[PBEsol] Ge3Si3N8 (space group R3): electron effective mass = 0.36 electron masses
[r²SCAN+D3(BJ)] VHfSe3Te (space group Pm, monoclinic): formation energy = -1.0 eV per atom
[r2SCAN] wolframite-type ZnMoO4: formation energy = -2.0 eV per atom; vs experiment: ZnMoO4 (P-1): formation enthalpy -1139.7 kJ/mol
[r²SCAN+rVV10] Bi2Sb4Se9 (space group P-1, triclinic): calculated smallest direct gap = 0.278 eV
[HSE06] Al2TeO6 (space group P-31m), +3% biaxial strain in the (11-20) plane: lattice constant a = 4.837 Å, lattice constant c = 4.354 Å, density = 5.356 g/cm³, mean distance to the nearest neighbour = 1.890 Å, shortest distance from Al to its first shell of neighbours = 1.875 Å, longest distance from Al to its first shell of neighbours = 1.943 Å
[LAK] TaRuFeIn (space group F-43m): volume = 16 Å³ per atom
[SevenNet-0+D3(BJ) (machine-learned potential)] BaPbI (space group R-3m, rhombohedral) (remark: without LO-TO splitting): highest zone-center phonon = 116 cm⁻¹
[PET-OMat-S+D3(BJ) (machine-learned potential)] HgCl2 (space group Pnma, orthorhombic), (100) plane strained biaxially by +1.5%: energy relative to the unstrained cell = 0.929 meV/atom, mean in-plane stress, positive in tension = 0.321 GPa